First-principles data

A loss peak (mostly the symmetric Ge-H stretch of GeH3 bonded to Ge) in the infrared difference spectrum (after less before, reacting groups only, field normal to the surface, 20 cm-1 line width) of the step GeH3* → GeH* + H2(g) (at two bonded surface atoms (Ge-GeH3 and Ge-H)) on (110)-oriented germanium with hydrogen surface termination outside the reaction site (1.4 nm² surface cell) was studied in r²SCAN+rVV10 (remark: the product may have lower forms), where its harmonic wavenumber equals 2113 cm^-1. Within r2SCAN, an O atom (bonded to 1 Ga and 3 Zn; 3.99 Å from the defect) at interstitial H (charge -1; as a hydroxyl; nearest metals Ga at 2.5 Å, Zn at 2.5 Å, Ga at 2.6 Å, In at 3.0 Å and Zn at 3.4 Å) in amorphous multicomponent oxide with In, Ga and Zn cations in a mole ratio of 1:3:2 (remark: such values missed their lab check; a learned potential made the glass; metals trap two of the electrons, and in HSE06 such forms are almost never as stable as charge +1) is found to have a C_Q(¹⁷O) of -2.67 MHz and an asymmetry parameter η of the electric field gradient tensor of 0.57. Within ωB97M-V//ωB97X-D3(BJ), gaseous InMe2(NSi2H6) (name: (disilylamido)dimethylindium) is found to have a N 2p contribution to the orbital from which the electron is removed in vertical ionisation of 68 %, a H 1s contribution to the orbital from which the electron is removed in vertical ionisation of 27 % and a hole-orbital RMS radius (vertical ionisation) of 1.8 angstrom. Within HSE06 ΔSCF on r²SCAN+rVV10 geometries, an N atom (in C8H26N4Sn; bonded to H, 2 C and Sn; donating an H bond to O) of reacted Sn(NMe2)4 (turned into C8H26N4Sn (with H2 from the slab, on O)) on silanol-terminated α-quartz SiO2(0001) slab (geminal SiOH: 9.7 nm⁻²) (coverage = 0.70/nm2) (remark: not checked against measurements; other products may be lower) is found to have a ΔBE(N 1s) relative to N bound to 2 C and Sn in TDMASn vapor of 2.13 eV. C in an interstitial position in monoclinic ordered Sc0.125Al0.875N (space group Cm, monoclinic) (ordered alloy) was studied in r²SCAN with HSE06 band edges (remark: a lower state may be missing), where its ZPL energy for hole capture by the 0 charge state equals 2.78 eV, its relaxation energy for hole capture in charge state 0 equals 0.82 eV, its mean energy of the phonons coupled to hole capture by a centre of charge 0 equals 118 meV, its lower bound on the HR factor for hole capture at charge 0 equals 7.0, its crossing-point barrier for nonradiative multiphonon hole capture by the center in charge state 0 equals 1.17 eV and its luminescence band width at 300 K for capture of a hole by the defect with charge 0 equals 0.74 eV. Within detailed balance with unit sticking on rev-vdW-DF2, AlBr3(ads) on Al3Ti(110) with Al termination (remark: this method missed its lab check on binding energies) is found to have a log10(k_des/s⁻¹) at 200 °C of -5.9, a log10(k_des/s⁻¹) at 300 °C of -2.0 and a log10(k_des/s⁻¹) at 400 °C of 0.7. H trapped at a vacancy of C in W2C (space group P-31m) (the lowest of the inequivalent C sites, H next to 6 W, including the vacancy's formation, H taken from H2 gas, removed C referred to the pure element) was studied in r2SCAN (remark: not checked against measurements), where its energy of solution ΔE_sol (ZPE not included) equals 0.20 eV and its solution energy E_sol including zero-point energy equals 0.21 eV. Within HSE06, a Si3≡C• dangling bond near the SiO2/4H-SiC(1-100) interface (0.4 Å on the 4H-SiC side of interface 1) (remark: one site in one model; shallow levels aren't counted) is found to have a most stable defect charge state at the valence-band edge of 4H-SiC of 0.00 e and a q(EF = EC), 4H-SiC of -1 e. The initial uptake of bis(ethylcyclopentadienyl)ruthenium after the inhibitor butanal (100 Pa; a full layer wherever it stays) on bare TiN(100) versus amorphous Si3N4 with 4.3 NH2 and 4.3 NH per nm² (precursor at 10 Pa) was studied in transition-state theory on rev-vdW-DF2//r²SCAN+rVV10 (no better than guessing on published processes) (remark: this method missed its lab check on sticking probabilities; first steps on ideal surfaces, not a film's selectivity; one patch of a glass that a learned potential made; the slab has a lower form; this approach missed its lab check on selectivity; uptake on Si3N4 is rough; uptake on TiN(100) is rough), where its lg of the uptake rate on TiN(100) relative to that on Si3N4, at 150 °C equals -11.7, its lg of the uptake rate on TiN(100) relative to that on Si3N4, at 250 °C equals -9.4 and its lg of the uptake rate on TiN(100) relative to that on Si3N4, at 350 °C equals -7.8. Within r²SCAN with semicore states, an O atom (bonded to 3 In and 1 Ga at 1.83 to 2.35 Å) in amorphous InGaZnO4 of low density (5.24 g/cm³) (defect-free, quenched sample 7) (remark: such values missed their lab check; a learned potential made the glass) is found to have a C_Q(¹⁷O) of -2.83 MHz. Tricarbonyl(trimethylenemethane)ruthenium adsorbed on a full inhibitor layer of butanal (bound by butanal → C4H7O* + ½ H2; 5.6 per nm²), less one molecule per cell, on TiN(100) (clean surface) (1.78 nm² surface unit cell, gas-phase pressure of 10 Pa) was studied in transition-state theory on rev-vdW-DF2//r²SCAN+rVV10 (remark: not checked against measurements; with estimated vibrations), where its common logarithm of the fraction of sites occupied by the intact molecule at equilibrium at 250 °C, disregarding reactions equals -11.4. Intact adsorbed Ru(EtCp)2 on bare Ru(0001) (coverage 0.99 per nm²) was studied in r²SCAN on r²SCAN+rVV10 geometries (remark: at best metastable, as a reacted form is lower), where its work function (WF) of the surface with the adsorbed species equals 3.35 eV. O interstitial in amorphous In-Ga-Zn-O (In:Ga:Zn = 1:1:2) (site hosting a peroxide anion at net defect charge 0, cation–O distances 1.93 Å (Ga) and 2.19 Å (In) for one atom, 2.07 Å (In) and 2.20 Å (Zn) for the other) was studied in HSE06 (relaxed in HSE06) (remark: a learned potential made the glass; not checked against measurements, and a related check on crystals missed; one site in one model), where its effective two-electron correlation energy (U_eff) equals -0.48 eV. A surface Si atom (bonded to H and 3 Si; 0.9 Å below the adsorbate-free surface's top heavy atom) beside intact adsorbed RuO4 on H-capped Si(111) with H bonded 1:1 to the top-layer Si atoms (coverage = 0.87/nm2) was studied in HSE06 ΔSCF on r²SCAN+rVV10 geometries (remark: its lab check passed, but had no case like this; at best metastable, as a reacted form is lower; a bond of the surface opens), where its binding energy Eb of the silicon 2p3/2 level with respect to the vacuum level of the surface without adsorbates (calibrated to one measured line) equals 104.26 eV and its Si 2p3/2 binding energy shift relative to the substrate peak equals 0.20 eV. Within r²SCAN+rVV10, a free-standing (100) film of 6 cation layers cut from antipolar orthorhombic (Pbca) HfO2 (indexed on a 10.0 × 5.2 × 5.0 Å cell, with 2 NH3 taken up on each face per 26 Å² cell) (remark: the same calculation in HSE06 missed its lab check; sensitive to the arrangement of H; the k-mesh can miss a band edge) is found to have an ionization energy (IE) from the bulk VBM to the mean vacuum level of the two faces of 5.40 eV. Within r²SCAN+rVV10//rev-vdW-DF2, the reaction Ta(N(CH3)2)2(NH3)* → Ta(HN(CH3)2)(N(CH3)2)(NH2)* on N-terminated ε-TaN(10-11) (remark: this method puts whole depositions too far uphill) is found to have an energy of reaction with all species adsorbed separately of -0.04 eV.